Calculated properties

transition-state theory on HSE06-D3(BJ)//r2SCAN+rVV10 gives the reaction O-H* + Ru(dmbd)(CO)3 → O-Ru(CO)3(dmbd·H)* (Ru(dmbd)(CO)3 = tricarbonyl(2,3-dimethylbutadiene)ruthenium) at a full inhibitor layer of acetic acid (bound by AcOH + OH* → C2H3O2* + H2O; 3.4 per nm²), less one molecule per cell, on amorphous SiO2 with 4.1 OH per 100 Å² of surface (1.45 nm² supercell, gas pressure 10 Pa) (remark: not checked against measurements; one patch of a glass that a learned potential made; the slab has a lower form; with estimated vibrations) an activation energy for reaction out of the adsorbed state from the Arrhenius equation at 250 °C of 1.33 eV, a log10 of the first-order rate constant for reaction of the adsorbed species, in s⁻¹, at 250 °C of -0.1, a log10 of the reverse rate constant in s⁻¹ at 250 °C of 3.5 and a lg(rf / s⁻¹) per site, reverse reaction excluded, T = 250 °C of -8.2.